{"formula": "Sn substituting for Al at the Σ3 (112)[1-10] symmetric tilt grain boundary in CsCl-type RuAl", "case": "one solute atom per 0.87 nm²", "xc": "DFT (PBEsol)", "remark": "not checked against measurements", "lowest segregation energy, referenced to a substitutional site in bulk RuAl (negative values favour segregation) [eV]": -0.11}